Calculated properties

LAK with a full core hole on r²SCAN geometries predicts that an O atom (neighbours Ga at 1.94 Å (which has 5 O), In at 2.11 Å (5 O), In at 2.13 Å (5 O)) in amorphous phase of In-Ga-Zn-O with 4:1:1 cation stoichiometry (melt-quench model no. 5, without defects, 1 eV smearing, energy calibration from the experimental ZnO peak position) (remark: not checked against measurements; a learned potential made the glass) has an oxygen K-edge photoabsorption cross section at peak 1 of 4 of 0.65 Mb, a σ_abs at O K-edge peak 2 of 4 of 0.77 Mb, an absolute height of the 3rd of 4 oxygen K-edge absorption peaks of 0.72 Mb and an O K-edge absorption cross section at the 4th of 4 peaks of 0.39 Mb.

DD-r²SCAN predicts that the complex formed by substitutional bismuth and substitutional bismuth in silicon-I (total spin moment of 1 μB in the +1 charge state and 0 μB in the 0 charge state) (remark: one charge is never the lowest (negative U); it has rearranged away from the named sites; the pair isn't bound at some charges; such values missed their lab check) has a vertical excitation energy from the defect level to the CBM, initial charge state 0 of 0.67 eV and a vertical emission energy for radiative hole capture at charge state 0 of 0.47 eV.

PBE0-D3(BJ)/SMD//B3LYP-D4 with 12 explicit outer waters predicts that the aqueous half-reaction [GeF2(OH)3]⁻ + 2 H⁺ + 2 e⁻ ⇌ [GeF2(OH)]⁻ + 2 H2O (remark: the method's mean absolute error on like measurements is 0.19 V) has an E⁰ vs. standard hydrogen electrode of -0.13 V.

r²SCAN with semicore states predicts that a Ga atom (bonded to 4 O at 1.80 to 1.90 Å) (the highest in coupling of 5 such) in amorphous indium gallium oxide with an atomic In:Ga ratio of 1:2 (pristine, quenched model 6) (remark: such values missed their lab check; a learned potential made the glass) has a ⁷¹Ga quadrupole coupling C_Q (eQV_zz/h) of 23.5 MHz.

HSE06 on r²SCAN geometries gives an O atom (bonded to 3 In and 1 Zn; to 3 In without the defect; 2.51 Å from the defect) at an O vacancy holding one H (charge -1; as H on metal; the missing O was bonded to 1 In, 1 Ga and 1 Zn; nearest metals Zn at 1.9 Å, Ga at 1.9 Å, In at 2.2 Å, Ga at 3.2 Å and In at 3.7 Å) in amorphous phase of In-Ga-Zn-O with 3:2:1 cation stoichiometry (remark: such values missed their lab check; a learned potential made the glass; metals trap two of the electrons, and in HSE06 such forms are almost never as stable as charge +1) a ¹⁷O QCC (C_Q) of 3.33 MHz.

HSE gives O vacancy in amorphous In–Sn–O with a cation ratio In:Sn of 9:1 (EF − E_CBM = 0, Δμ = 0 with respect to ½O₂) (remark: a learned potential made the glass; not checked against measurements; some of its traps are shallow in r2SCAN, and may ionise in a larger cell; at some sites another trap is over 1 eV lower) a site-to-site standard deviation of the formation energy in charge state 0 of 0.54 eV.

r²SCAN+rVV10 gives the reaction Ge-Se + CH3OH → Ge-OCH3 + H-Se of one molecule with one Ge-Se bond in GeSe in non-crystalline form (site-averaged over 3 representative bonds) (remark: this method missed its lab check on reaction energies; a learned potential made the glass; many such bonds gave no path; at some sites the search may have missed a lower form; at some sites it includes a lasting rearrangement of the glass) a net reaction energy E_rxn (reference: molecule in vacuum and empty glass matrix, negative values favorable) of 1.59 eV.

r²SCAN ΔSCF on r²SCAN+rVV10 geometries predicts that a surface Ga atom (bonded to 3 O, and to F of the adsorbate; 0.1 Å below the adsorbate-free surface's top heavy atom; Ga-O 1.80 to 1.88 Å, Ga-adsorbate F 1.89 Å) beside reacted HF (split into F (on Ga) and H (on O)) on bare (010)-oriented β-Ga₂O₃ surface (areal coverage of 0.73 per square nanometer) (remark: its lab check passed, but had no case like this; the surface is metastable, as it has a lower form; other products may be lower) has a Ga 2p3/2 binding energy shift relative to the substrate peak of 1.07 eV, an initial-state contribution to the substrate-referenced gallium 2p3/2 binding-energy shift of 0.79 eV and a core-hole screening contribution to the Ga 2p3/2 BE shift relative to the substrate signal of 0.28 eV.

r²SCAN gives silicon-site cobalt in sinoite (disilicon dinitride oxide) (total spin moment of 5 μB in the 0 charge state and 4 μB in the -1 charge state) (remark: such barriers missed their lab check, and real ones can be far lower) an Eb,p (classical, CC diagram, q = -1 before capture) of 0.18 eV and an Eb (Marcus), hole capture, q = -1 of 0.16 eV.

HSE predicts that the complex formed by hydrogen at an interstitial site and hafnium-site yttrium in baddeleyite-type hafnium oxide (μ_tot(q = -1) = 1 μB, μ_tot(q = -2) = 0 μB, q = -2 in a metastable atomic configuration) (remark: one charge is never the lowest (negative U); the pair isn't bound at some charges; one charge would lose its carrier to a band) has a total mass-weighted distortion ΔQ (-1/-2) of 2.22 amu^½ Å and a max. atomic displacement, -1/-2 of 0.13 Å.

ωB97M-V with measured sublimation enthalpies predicts that the reaction Co(Me-amd)2(g) + 8 H2O(g) → Co(s) + 4 CO2(g) + 4 HCN(g) + 15 H2(g) (Me-amd: N,N'-dimethylacetamidinate) (remark: this method missed its lab check) has a reaction enthalpy ΔH at T = 298 K of 8.37 eV.

ωB97M-V//ωB97X-D3(BJ) gives the gas-phase dissociation LaPhCl2⁺ (rearranged) → LaCl2⁺ + Ph (remark: not checked against measurements) an energy of dissociation at 0 K of 1.85 eV.

PBEsol (partly with r²SCAN force constants) + T-matrix and Boltzmann transport gives aluminum at an interstitial site in rutile germanium dioxide (space group No. 136) (+3 charge state, 1 × 10²⁰ defects per cm³, excluding scattering by free carriers, isotropic average) (remark: the same calculation in r2SCAN missed its lab check on dopants that give free carriers; the defect's scattering is probably a little low) a lattice thermal conductivity suppression (1 − κL/κL,0) at 300 K of 39 % and an increase in thermal resistivity at 300 K of 14 m K/kW.

r²SCAN predicts that Ir on Ti's site in RuTi (space group Pm-3m) (remark: not checked against measurements) has a heat of solution of iridium (references: bulk Ir and bulk Ti) of 2.73 eV.

rev-vdW-DF2 gives the band of the symmetric Si-C stretch of CH3 bonded to Si (mixed with the Al-O stretch of O bonded to three Al and Si; one mode per cell) at the reacting site after the step SiMe3Cl → SiMe3* + Cl* on bare α-Al₂O₃(0001) slab (1.4 nm² surface cell) (remark: other bonds also changed, which the equation doesn't show; the product may have lower forms) an average length of the stretching bonds of 1.894 Å.

HSE predicts that an O vacancy with added F near the interface of Si4O5N2 on Si(001) (0.6 Å into the Si from interface 2) (remark: one site in one model; this method missed its lab check) has a one third of the trace of the 29Si hyperfine tensor A, atom with the most spin, charge state 0 of -206.8 MHz.

HSE06 on r²SCAN+rVV10 geometries gives the polar Pca2₁ phase of ZrO₂ doped with N on 3.12% of anion sites and compensated by vacancies on 1.56% of O sites (epitaxially constrained to the polar phase's 0% biaxially strained (001) plane, in its own most stable orientation, Zr₃₂O₆₁N₂ cell) (remark: not checked against measurements) a calculated band gap (counting any defect levels) of 4.64 eV.

ωB97M-V/SMD//B3LYP-D4 gives the aqueous cleavage of the In-O bond of In(OH)2(H2O)-OZn(OH)(H2O)2 (a cluster model of an oxide of In, Ga, Zn or Sn, such as IGZO or ITO) by H3PO4 (3 further explicit waters, etchant at 1 mol/L, a path on which the metal first binds the new group) (remark: this method missed its lab check; the change with temperature is unreliable; the metal has fewer neighbors than in many solids, so may react far more easily than its film; the metal may hold too few waters; ωB97M-V's barriers on metals are below measured ones; forms with a further bridge, which can be much lower, were left out) a ΔG‡(80 °C, largest rise from reactants or any earlier minimum, incl. off-path) of 37.8 kJ mol⁻¹, a decadic logarithm of the Eyring–Polanyi rate per bond in s⁻¹ at 80 °C with etchant at 1 mol dm⁻³ of 7.3, a ΔG‡(160 °C, largest rise from reactants or any earlier minimum, incl. off-path) of 40.9 kJ mol⁻¹ and a decadic logarithm of the Eyring–Polanyi rate per bond in s⁻¹ at 160 °C with etchant at 1 mol dm⁻³ of 8.0.

ωB97M-V/SMD//B3LYP-D4 gives the first transition state in the aqueous oxidation of the Si-H bond of SiH(OH)2-H by HO2⁻ (3 further explicit waters, etchant at 1 mol/L, multistep oxidation; at this point: Si-O forms) a Si–H(leaving group) Wiberg bond index of 0.82, an IAO net charge q(Si) of the central atom of 1.35 e, a charge of the departing H atom in the intrinsic atomic orbital basis of -0.25 e and a Wiberg bond index of the forming Si–O bond of 0.22.

rev-vdW-DF2 gives the band of the antisymmetric C-H stretch of CH2 bonded to two C (one mode per cell) at the reacting site before the step O-Ru(EtCp)* + N2H4 → O-Ru(NHNH2)* + EtCpH (earlier: Ru(EtCp)(dmpd) binds at O-H and loses dmpd as Hdmpd; dmpd = 2,4-dimethylpentadienyl) on (101) surface of α-cristobalite SiO₂ with 4.9 Q³ silanols/nm² (1.6 nm² surface cell) (remark: not checked against measurements) an absolute IR intensity A per cell (E-field perpendicular to the surface) of 3.5 km/mol.

HSE06 on r²SCAN geometries predicts that a Zn atom (bonded to 3 O; to 4 O without the defect; 1.84 Å from the defect) at an O vacancy (charge 0; the missing O was bonded to 1 In and 2 Zn; nearest metals Zn at 1.8 Å, In at 1.8 Å, Zn at 1.8 Å, In at 3.4 Å and In at 3.4 Å) in amorphous phase of In-Ga-Zn-O with 1:3:2 cation stoichiometry (remark: such values missed their lab check; a learned potential made the glass) has a C_Q(⁶⁷Zn) of 14.5 MHz.

HSE predicts that interstitial O near the interface of Hf0.5Zr0.5O2/SiO2 on Si(001) (6.5 Å into the Si from interface 1, the upper (001) face of Si against SiO2, bonded to 2 Si at charge 0) (remark: one site in one model; shallow levels aren't counted) has a stable defect charge state q from VBM to CBM of Si of 0.00 e.

ωB97M-V/SMD//B3LYP-D4 gives the aqueous cleavage of the Ti-N bond of Ti(OH)3-NH2 (a cluster model of the oxidised surface of a nitride of Ti) by HF (3 further explicit waters, etchant at 1 mol/L, a path on which the metal first binds the new group) (remark: this method missed its lab check; the metal has fewer neighbors than in many solids, so may react far more easily than its film; the metal may hold too few waters; ωB97M-V's barriers on metals are below measured ones) a gas-phase electronic term ΔE‡_gas of the Gibbs energy of activation at 25 °C of 26.2 kJ mol⁻¹, a solvation contribution to the Gibbs free energy of activation (implicit solvent, 25 °C) of 9.6 kJ mol⁻¹, a ΔZPE‡ at 25 °C of -3.8 kJ mol⁻¹, a finite-temperature enthalpy correction to the Gibbs free energy barrier (without ZPVE) at 25 °C of -1.4 kJ mol⁻¹ and an entropic barrier −TΔS‡ at 25 °C of 2.3 kJ mol⁻¹.

ωB97M-V without VV10//ωB97X-D3(BJ) gives gaseous SiCl3(hmds) (name: (bis(trimethylsilyl)amino)trichlorosilane) (remark: not checked against measurements) a mean static electronic polarizability volume α′ of 27.9 Å³.